Simulation summary

We ran rev-vdW-DF2 on SrHfPt(100) surface (No. 129) (11.7-Å-thick slab) (remark: doubtful: it includes the strain energy of another functional's geometry) and found that its γ_surf is 1.26 J/m2.

We ran HSEsol on Pd2Ni3GeSi3(010) surface (No. 38) (21.5-Å-thick slab) (remark: doubtful: it includes the strain energy of another functional's geometry) and found that its γ_surf is 1.83 J/m2.

When Ti8C3N2(110) surface (No. 12) (15.4-Å-thick slab) is calculated with DFT-LDA (remark: doubtful: it includes the strain energy of another functional's geometry), the γ_surf is 2.79 J/m2.

When Rh3Sn(111) surface (No. 221) (11.3-Å-thick slab) is calculated with WC (remark: doubtful: it includes the strain energy of another functional's geometry), the γ_surf is 1.54 J/m2.

We ran BEEF-vdW on Ba2Pt6GaAs(11-20) surface (No. 166) (13.4-Å-thick slab) (remark: doubtful: it includes the strain energy of another functional's geometry) and found that its γ_surf is 0.85 J/m2.

When BiSF(11-20) surface (No. 186) (6.0-Å-thick slab) is calculated with GGA-PBEsol, the γ_surf is 0.49 J/m2.

We ran EAM (force field) on the (100) surface of Mg4AgCu (I422) (13.0 Å film) and found that its γ_surf is 0.57 J/m2.

We ran GGA-PBEsol on Ti2Nb3N5(001) surface (No. 12) (4.8-Å-thick slab) and found that its γ_surf is 2.18 J/m2.